At the r2SCAN meta-GGA level, La5N4H in C2/m, #12 shows an incompressibility of 96 GPa. According to HSE06 hybrid DFT, Ni3Ce3Sb4 in I-43d, #220 has a computed Eg of 0.89 eV. At the r2SCAN meta-GGA level, Ta3Re2 in I4/mmm (no spin) shows a computed Eg of 0.00 eV. According to HSE06 hybrid DFT, ordered YGa1.5Al1.5B4O12 in P1, #1 has an average volume per atom of 9.3 Å³/atom.